Calculated properties

r2SCAN gives magnesium metagermanate (MgGeO3) (Pmma) a heat of formation of -2.27 eV/atom. In experiments on MgGeO3 (phase not stated), the formation enthalpy is -1208.3 kJ/mol (298 K).
r2SCAN predicts that YSc2Rh9 (R-3m) has a calculated density of 9.34 g/cm3.
r2SCAN gives α-osmium tetraphosphide (P21/c) a stiffness coefficient c46 of 31.3 GPa.
r2SCAN+rVV10 gives C14H26N4O10 (P-1) a mean C Bader volume of 8.0 Å^3, a mean H Bader volume of 3.8 Å^3, a mean O Bader volume of 17.0 Å^3 and a mean N Bader volume of 12.6 Å^3.
r2SCAN predicts that Tl3HoAs2O6 (P-3m1) has a per-atom electron population of the occupied As(4s) states of 1.2, a normalized first moment of the occupied As 4s projected density of states about the VBM of -7.42 eV, a per-atom electron population of the occupied As(4p) states of 1.8, a normalized first moment of the occupied As 4p projected density of states about the VBM of -4.02 eV, a per-atom electron population of the occupied O(2p) states of 4.9 and a normalized first moment of the occupied O 2p projected density of states about the VBM of -2.92 eV.
r2SCAN predicts that InNb2S4 (Imm2) has an average volume per atom of 22.2 Å^3/atom.
r2SCAN predicts that V6WRu (Amm2) has a V 3d projected DOS at the Fermi level (states/eV per V atom) of 1.06, a W 5d projected DOS at the Fermi level (states/eV per W atom) of 0.44 and a Ru 4d projected DOS at the Fermi level (states/eV per Ru atom) of 0.31.
r2SCAN predicts that La2RuAg (Fm-3m) has an average volume per atom of 24.6 Å^3/atom.